monoclinic In₆S₇ (hexaindium heptasulfide) in P2₁/m by AMSET without the carriers' screening of phonons (r²SCAN's bands fitted to HSE06's, with spin-orbit coupling) -> relative contribution of polar optical phonons to electron scattering in the pure crystal at 600 K 98 %, n-type power factor anisotropy at 600 K (AMSET, best-axis peak over worst-axis value at the same doping) 3.9, AMSET-calculated best-axis power factor (PF) at 600 K, maximized over electron concentration 11.1 μW/(cm K²), n-type electrical conductivity from AMSET at a carrier density of 10¹⁹ cm⁻³ and T = 600 K 20 S/cm, AMSET carrier mobility at an n-type doping level of 10¹⁹ cm⁻³ and T = 600 K 13 cm² V⁻¹ s⁻¹
Cd4TeSe3 in Pmm2 by AMSET without the carriers' screening of phonons (r²SCAN's bands fitted to HSE06's, with spin-orbit coupling) -> relative contribution of polar optical phonons to electron scattering in the pure crystal at 600 K 96 %, n-type power factor anisotropy at 600 K (AMSET, best-axis peak over worst-axis value at the same doping) 1.0, AMSET-calculated best-axis power factor (PF) at 600 K, maximized over electron concentration 3.8 μW/(cm K²), n-type electrical conductivity from AMSET at a carrier density of 10¹⁹ cm⁻³ and T = 600 K 212 S/cm, AMSET carrier mobility at an n-type doping level of 10¹⁹ cm⁻³ and T = 600 K 132 cm² V⁻¹ s⁻¹